Calculated properties

clean monoclinic ZrO2(-111) surface, surface Zr atom (bonded to 6 O, and to O of the adsorbate; 1.1 Å below the adsorbate-free surface's top heavy atom) beside intact adsorbed SiMe3(OMe), coverage 0.75 per nm² | r2SCAN on r2SCAN+rVV10 geometries (remark: at best metastable, as a reacted form is lower) | Zr Bader charge (ground state): 2.67 e | final-state Bader charge of Zr, including the core-hole charge: 2.71 e
hafnium zirconium oxide (HfZrO4) (space group Pc, no. 7), defect pair of hafnium-site lanthanum and oxygen-site carbon, polar orthorhombic phase, Hf and Zr in alternate (001) planes, charge -1, on the O site with 2 Hf at 2.12 to 2.24 Å and 2 Zr at 2.15 to 2.26 Å | r2SCAN meta-GGA | net atomic charge from Bader analysis for one Zr atom 4.9 Å from the center of the defect: 2.66 e